First-principles data

| formula | symmetry | theory | remark | formation energy from the elements [eV/atom] |
|---|---|---|---|---|
| cadmium tin arsenide (CdSn$_{2}$As$_{2}$) | R$\bar{3}$m | LAK | doubtful: it includes the strain energy of another functional's geometry | 0.03 |
| YGdAl$_{4}$ intermetallic | F$\bar{4}$3m | PET-OMat-S (machine-learned potential) | - | -0.54 |
| In$_{4}$GaAs$_{2}$Sb$_{3}$ | R3m | r2SCAN meta-GGA | - | -0.27 |
| magnesium copper boride (MgCu$_{3}$B) | Pm$\bar{3}$m | DFT-LDA | - | 0.06 |
| TeSe$_{2}$ | C2 | DFT-LDA | doubtful: it includes the strain energy of another functional's geometry | 0.01 |
| magnesium potassium zinc hydride (MgK$_{2}$ZnH$_{6}$) | Fm$\bar{3}$m | MS-PBEl | - | -0.13 |
| Ti2TaMo2 | R-3m | MACE-MPA-0 (machine-learned potential) | - | -0.14 |
| magnesium tin oxide (MgSnO$_{3}$) | Pnma | DFT (PBEsol) | - | -2.10 |
| LiMgInO3 | Imm2 | r2SCAN+rVV10 | doubtful: it includes the strain energy of another functional's geometry | -2.37 |
| MoIrAl intermetallic | Imma | HSE06 hybrid DFT | - | -0.40 |
| CdBiS2Br | C2/m | PET-OMat-S+D3(BJ) (machine-learned potential) | - | -0.74 |
| PtRu$_{3}$ intermetallic | Pm$\bar{3}$m | PET-OMat-S (machine-learned potential) | - | 0.07 |
| titanium niobium tantalum nitride (Ti$_{2}$NbTa$_{3}$N$_{6}$) | R3 | MS-PBEl | doubtful: it includes the strain energy of another functional's geometry | -1.00 |
| BSCl | P2$_{1}$/m | rev-vdW-DF2 | - | -0.78 |
| HfSn$_{3}$S$_{5}$Se$_{3}$ | R3m | DFT (PBEsol) | - | -0.62 |
| YInSc2Al2N6 | Cm | MACE-MPA-0 (machine-learned potential) | - | -1.18 |
| LaYMn$_{2}$Co$_{2}$P$_{4}$ | C222 | OFR2 | doubtful: it includes the strain energy of another functional's geometry | -1.01 |
| iridium indium sulfide (IrInS) | Pmn2$_{1}$ | SOGGA | - | -0.32 |
| titanium tantalum carbide (Ti$_{7}$TaC$_{4}$) | R3m | HSE06 hybrid DFT | - | -0.79 |
| ordered In$_{0.5}$Ga$_{0.5}$Sb | R3m | DFT (PBEsol) | - | -0.08 |
| Ta6CuSn | Pm-3 | HSE06 hybrid DFT | doubtful: it includes the strain energy of another functional's geometry | 0.09 |
| Pd$_{9}$Al$_{2}$Sn intermetallic | P$\bar{3}$m1 | SCAN | doubtful: it includes the strain energy of another functional's geometry | -0.59 |
| TiRhCuSn | F-43m | SCAN | - | -0.53 |
| hafnium tin zirconium selenide (Hf$_{2}$SnZrSe$_{8}$) | P3m1 | vdW-DF-cx | doubtful: it includes the strain energy of another functional's geometry | -1.09 |
| InSn$_{2}$ intermetallic | I4/mmm | HSE06 hybrid DFT | doubtful: it includes the strain energy of another functional's geometry | 0.12 |
| Ca$_{4}$Pd intermetallic | Pm$\bar{3}$m | DFT (PBEsol) | - | -0.27 |
| Ag5In | P-6m2 | HSE06 hybrid DFT | - | 0.02 |
| CuIn$_{3}$N$_{2}$S$_{2}$ | P$\bar{4}$m2 | LAK | - | -0.44 |
| MgCd$_{3}$Se$_{2}$S$_{2}$ | Cmm2 | DFT (PBEsol) | - | -0.76 |
| MgCu$_{2}$SiSe$_{3}$Te | Cm | N12 | - | -0.39 |
| Ag$_{4}$SiGeSe$_{2}$S$_{4}$ | Cm | DFT-LDA | doubtful: it includes the strain energy of another functional's geometry | -0.26 |
| ZrRuSe | F-43m | r2SCAN meta-GGA | - | -0.77 |